Calculated properties

amorphous In2O3, In atom (with a share of the trapped electrons; neighbours O at 2.21, 2.22, 2.24, 2.29 and 2.49 Å; nearest metal In at 2.99 Å; 1.98 Å from the defect) at an O vacancy with one H 2.5 Å away (charge -1; as H on metal; the missing O was bonded to 3 In; the metals nearest to the vacant site are In at 1.7 Å, In at 2.0 Å, In at 2.5 Å, In at 3.3 Å and In at 4.0 Å) by r2SCAN (remark: a learned potential made the glass; it may ionize in a larger cell; metals trap two of the electrons, and in HSE06 such forms are almost never as stable as charge +1) -> gain of s electrons in the atom's sphere (relative to the same atom without the defect) 0.06
GaN, Be_Ga–H_i pair, charge 0, atom: Be with 3 N at 1.70 Å, part of the defect by r²SCAN ΔSCF (remark: such values missed their lab check, which had only other elements; functionals differ on Be's initial-state shifts) -> initial-state part of the Be 1s shift (relative to Be on Ga's site at charge -1) 0.58 eV, final-state (screening) part of the Be 1s shift (relative to Be on Ga's site at charge -1) 0.20 eV
thermal ALD of Ni on Ni(111) from Ni(tmeda)Cl2, then (CH3)3CNH2, doses: 10 Pa for 2 s then 100 Pa for 10 s, with 5 s purges, tmeda: tetramethylethylenediamine by a mean-field microkinetic model on rev-vdW-DF2 (worse than guessing on published processes) (remark: this model missed its lab check; the model has no sink for the precursor's carbon, so any that stays limits growth; no growth of Ni, with solid C favoured; that may be false, as this functional puts deposition too far uphill) -> net Ni growth per cycle (100 °C) 0.00 atoms/nm²
protolytic equilibrium [Ti(C3H3O4)2(OH)2(H2O)] ⇌ H⁺ + [Ti(C3H2O4)2(OH)(H2O)]⁻ + H2O in aqueous medium, ligand, in any protonation state: malonate by ωB97M-V/C-PCM//B3LYP-D4 with no outer waters and a literature proton hydration energy (remark: the same calculation in ωB97M-V/SMD missed its lab check) -> pKa at 25 °C -5.4
a-InGaZnO (In:Ga:Zn = 1:2:1), O atom (neighbours Ga at 1.81 Å (which has 4 O), Zn at 1.83 Å (3 O), Zn at 1.96 Å (4 O); 2.87 Å from the defect) at an O vacancy (charge +2; the missing O was bonded to 1 In, 1 Ga and 1 Zn; nearest metals Zn at 2.4 Å, Ga at 2.8 Å, In at 2.9 Å, Ga at 3.1 Å and Ga at 3.2 Å) by LAK on r²SCAN geometries (remark: such values missed their lab check; a learned potential made the glass) -> quadrupole coupling C_Q of ¹⁷O 5.36 MHz, field-gradient asymmetry η 0.27
3C-SiC, B_Si–C_Si pair, 3C polytype, charge state +1, point group Cs by HSE06 at r²SCAN's lattice (remark: the structure may be metastable in r2SCAN) -> bond length C-C (the shortest at the defect) 1.482 Å, mean distance from B to 3 C neighbours (for the defect's B) 1.631 Å
F dopant at the O site of amorphous In-Ga-O with cation ratio In:Ga = 3:1, O site originally coordinated by Ga (1.95 Å) and three In (2.14, 2.26 and 2.45 Å) by DD-PBE0 (remark: a learned potential made the glass; not checked against measurements; one site in one model; includes a lasting rearrangement of the glass) -> Fermi level, counted upwards from the conduction band minimum, at which the ion takes two electrons and parts into a neutral O vacancy and a distant ion (charge +1) 0.67 eV
Y-substituted R3m InGaZnO4 (In-site fraction 6.25%, dopant density 7.7×10²⁰ cm⁻³), crystal with separate Ga and Zn layers, periodically repeated neutral dopants, lattice parameters fixed at the undoped r2SCAN values by r2SCAN (remark: not checked against measurements) -> mean linear lattice strain if the cell were freed 0.105 %, lattice strain along c if the cell were freed -0.128 %, lattice strain perpendicular to c if the cell were freed 0.221 %, linear lattice strain per dopant density 1.37 Å³, calculated change in the band gap from the dopants' lattice strain alone -0.006 eV
amorphous In-Ga-Zn oxide (In:Ga:Zn = 1:1:4), Ga atom (bonded to 4 O; 3.65 Å from the defect) at an O vacancy holding one H (charge -1; as H on metal; the missing O was bonded to 1 In and 3 Zn; nearest metals Zn at 1.7 Å, Zn at 1.9 Å, Zn at 2.0 Å, In at 2.4 Å and Zn at 3.6 Å) by HSE06 on r²SCAN geometries (remark: such values missed their lab check; a learned potential made the glass; it may ionize in a larger cell; metals trap two of the electrons, and in HSE06 such forms are almost never as stable as charge +1; includes a lasting rearrangement of the glass) -> quadrupole coupling C_Q of ⁷¹Ga 9.5 MHz
Ga on Si's site near the interface of amorphous SiO2 on amorphous InGaZnO4 (model 2), 1.6 Å into the amorphous SiO2 from interface 1, at a site bonded to 4 O by HSE06 (remark: one site in one model; shallow levels aren't counted) -> stable charge across the gap of amorphous InGaZnO4 -1 e
a-InGaZnO (In:Ga:Zn = 4:1:1), In atom (with a share of the trapped electrons; neighbours O at 2.08, 2.15 and 2.16 Å; nearest metal Zn at 2.74 Å; 1.78 Å from the defect) at an O vacancy with one H 4.2 Å away (charge -1; as H on metal; the missing O was bonded to 1 In and 2 Ga; the metals nearest to the vacant site are Zn at 1.7 Å, In at 1.8 Å, In at 2.3 Å, In at 2.4 Å and Ga at 3.5 Å) by r2SCAN (remark: such values missed their lab check, which had only other elements; a learned potential made the glass; metals trap two of the electrons, and in HSE06 such forms are almost never as stable as charge +1) -> quadrupole coupling C_Q of ¹¹⁵In -302 MHz, field-gradient asymmetry η 0.53
vertically stacked bilayer of ZrSSe over GaSe (ZrSSe ordered Se-Zr-S from below) in AbbA BaC stacking, stacking listed bottom to top, anions in uppercase, layers strained to a common in-plane lattice constant by optB86b-vdW (remark: not checked against measurements; sensitive to the choice of valence shells) -> interlayer spacing between the facing atomic planes 3.203 Å
diamond (C), Zn_C, charge 0, spin 1, about C2v symmetry, nucleus: C with 4 C at 1.49 to 1.56 Å, 1.49 Å from the atom with the most spin, mean of 4 alike by DD-PBE0 on HSE06 geometries -> isotropic ¹³C hyperfine coupling a -7.04 MHz, axial ¹³C hyperfine coupling b (A∥ = a + 2b) 1.15 MHz, net spin on the atom (in its Voronoi cell) 0.007 electrons
gas-phase dissociative ionization e⁻ + nacnac → CH3NC(CH3)CHCCH3 + NMe⁺ (rearranged) + 2 e⁻, parent molecule: the neutral radical of the N,N'-dimethyl-2,4-pentanediiminato ligand by CCSD(T)//ωB97X-D3(BJ) (remark: not checked against measurements) -> thermochemical threshold energy at 0 K 11.70 eV
amorphous indium-gallium oxide (1:1 In:Ga), O atom (bonded to 2 In and 1 Ga at 1.90 to 2.14 Å), quenched structure 6, no defects by r²SCAN with semicore states (remark: such values missed their lab check; a learned potential made the glass) -> quadrupole coupling C_Q of ¹⁷O 5.97 MHz
interstitial B at the Σ9 (221)[1-10] symmetric tilt grain boundary in CsCl-type NiAl, coverage of 1 B per 0.25 nm² of grain boundary, strained in tension perpendicular to the boundary at 0 K without Poisson contraction, 56-site bicrystal supercell with a smallest lateral dimension of 4.0 Å and boundaries separated by 14 Å by PBEsol (remark: not checked against measurements; a lower structure of the boundary may exist) -> last normal stress before it first gives way 17.5 GPa
the reaction HCOOH* → COOH* + H* on Ru(10-15) precovered with 1.8 PhEt per nm², 1.69 nm² cell, PhEt: ethylbenzene by harmonic transition-state theory on RPBE//rev-vdW-DF2 (remark: any barrier to entering the layer is left out; the saddle is mainly another motion than the bond's breaking) -> log10 of the reaction probability per collision from the gas (300 °C, if the layer doesn't block it) -1.2
sinoite (Si2N2O), C_N–N_O pair, charge -1, spin 1/2, about C1 symmetry, nucleus: Si with 3 N at 1.62 to 1.76 Å and 1 C at 1.82 Å, 1.82 Å from the atom with the most spin by HSE06 -> net spin on the atom (in its Voronoi cell) -0.001 electrons, net s spin on the atom (in its PAW sphere) -0.003 electrons, net p spin on the atom (in its PAW sphere) -0.008 electrons, net d spin on the atom (in its PAW sphere) 0.003 electrons
Ge [Fd-3m, #227], Bi_Ge at the 90° Shockley partial, Burgers vector 1/6⟨112⟩, line along ⟨110⟩, glide plane (111), core structure: glide set, with the double-period reconstruction, one defect per 16.1 Å of line by r2SCAN -> distance from Bi to its nearest atom (in the bulk, charge +1) 2.70 Å, Löwdin charge of Bi (in the bulk, charge +1) 0.35 e
interstitial oxygen near the interface between amorphous Al2O3 and bixbyite In2O3(001), at a depth of 0.4 Å in amorphous Al2O3 from interface 2, bonded to 2 Al + 1 In for q = +2 and to 4 Al for q = -2 by HSE06 (remark: one site in one model; the defect moves or rebonds away from this site; its depth differs with its charge) -> net spin moment (charge state -1) 1 μB, length of the O atom's shortest bond, to Al (charge state -1) 1.800 Å, intrinsic atomic orbital (IAO) charge of the O atom (charge state -1) -0.88 e, largest Hirshfeld spin of one atom, on O (charge state -1) 0.79 μB
hydroxylated alpha-Al2O3(0001) (15.3 bridging OH/nm²), one impact of a neutral 50 eV Ar atom, incident along the surface normal, on a trajectory passing 1.44 Å from the H atom 0.8 Å above the top and 0.95 Å from the O atom at the top, substrate at 0 K, depth measured down from the topmost host atom, negative above it by r²SCAN molecular dynamics (remark: the total energy wasn't well conserved; one trajectory, not a mean) -> kinetic energy of the slab (at 0.8 fs) 0.00 eV, kinetic energy of the slab (at 5 fs) 0.00 eV, kinetic energy of the slab (at 9.2 fs) 0.02 eV, kinetic energy of the slab (at 13.4 fs) 0.51 eV, kinetic energy of the slab (at 17.8 fs) 4.74 eV, kinetic energy of the slab (at 18.7 fs) 6.40 eV
HfO2 + 3.12 at.% Be (cation basis), orthorhombic Pbca, antipolar, with 1.56% of O sites empty to balance the dopant charge, epitaxial constraint: polar phase (001), biaxial strain -2%, orientation of lowest energy for this phase, 1 SQS, Hf31BeO63 by r²SCAN+rVV10 -> mean Bader charge of Be 1.76 e, mean Bader charge of Hf 2.73 e, mean Bader charge of O -1.37 e
single interstitial Nb atom in a-InGaZnO4, EF halfway between the valence and conduction band edges by HSE06 on r²SCAN geometries (remark: not checked against measurements; a learned potential made the glass; the cell was lower at charge +4, which isn't counted) -> most stable charge state 5 e
β-Si3N4(0001) (clean surface), etch step SF4(g) → 3 F (each on 1 Si) + SF (on 1 N), with the surface's Si-N parted, and Si-N and Si-N formed (SF4 breaking its S-F bond), simulation box with 1.50 nm² in-plane area by r²SCAN+rVV10 (remark: the surface is metastable, as it has a lower form) -> highest occupied level of the slab (before the step, relative to vacuum) -6.21 eV, lowest unoccupied level of the slab (before the step, relative to vacuum) -3.34 eV, change in the cell's outward dipole (with the products adsorbed, from the surface before the step) 0.03 e Å